rutile germanium dioxide, Si_{Ge}–v_{Ge} complex, charge -3, spin 1/2, about C1 symmetry | r²SCAN on HSE06 geometries | net spin on all the Ge atoms -0.01 electrons | net spin on all the O atoms 1.02 electrons | net spin on all the Si atoms -0.01 electrons
A-lanthanum oxide, Ge_{La}–H_{i} complex, charge +1, spin 1/2, about Cs symmetry | r²SCAN on HSE06 geometries (remark: this charge is never the stable one) | net spin on all the Ge atoms 0.34 electrons | net spin on all the H atoms 0.10 electrons | net spin on all the La atoms 0.06 electrons | net spin on all the O atoms 0.50 electrons
diamond-cubic germanium, Hg_{Ge}, at the measured lattice, charge 0, spin 1, about C3v symmetry | r²SCAN on HSE06 geometries (remark: the ground state is unsure; probably depends on the cell's size; sensitive to the k-mesh) | net spin on all the Ge atoms 1.83 electrons | net spin on all the Hg atoms 0.17 electrons